First-principles data

Compound  Space group  Case  Functional  Remark  Result  measured
NdScO3  Pnma  (001) surface  r2SCAN+U  -  surface energy σ 1.48 J m⁻²  -
D03 TaW3  -  -  r²SCAN  -  bulk elastic modulus 292 GPa  -
As2CuGa3Te2  P-4m2  -  AMSET (on r2SCAN's bands)  -  μe in the photovoltaic cell 3735.9 cm²/(V s); hole mobility (μh) of the cell's absorber 454.8 cm²/(V s)  -
FeGaSn intermetallic  Fddd  -  r²SCAN  -  shear modulus G 42 GPa; elastic modulus 106 GPa  -
C15 Mg2Th  -  -  r²SCAN  -  shear modulus G 21 GPa; elastic modulus 55 GPa  -
CaRhZn3  P4/nmm  -  r²SCAN  -  formation energy from the elements -0.37 eV atom⁻¹  -
Ag2GeTeS2  Cmc21  -  r²SCAN  -  density 5.26 g/cc; decomposition energy ΔEd (compound minus competing phases) 35 meV atom⁻¹; E_coh 3.18 eV atom⁻¹  -
BiCrO6Te  P-31c  -  PBEsol+DMFT at 600 K, paramagnetic  -  instantaneous on-site magnetic moment m_inst (DMFT) 3.063 Bohr magnetons; long-lived local magnetic moment (DMFT) 2.92 Bohr magnetons; DMFT-calculated electronic gap of the paramagnet 2.5 eV  -
ditungsten boride (W2B)  I4/mcm  -  r²SCAN  -  density 17.11 g/cc; decomposition energy ΔEd (compound minus competing phases) -16 meV atom⁻¹; E_coh 7.64 eV atom⁻¹; DOS at the Fermi level 0.54 per eV per atom  density 17.14 g/cm³ (γ, tetragonal)
AsGeSe  Pnna  -  a photovoltaic cell's simulation (drift-diffusion, with HSE06's gap and AMSET on r2SCAN's bands)  -  PCE under solar illumination 8.9 %; FF under sunlight 85 %; short-circuit current per unit incident power under solar illumination 73 mA/W; open-circuit voltage (VOC) in sunlight 1.43 V  -
MnAu intermetallic  P4/mmm  (211)-oriented surface  r²SCAN  -  surface energy σ 1.32 J m⁻²  -
neodymium carbodiimide (Nd2(CN2)3)  R-3c  -  r²SCAN  4f moments left out  magnetic moment 0.00 μ_B/atom  -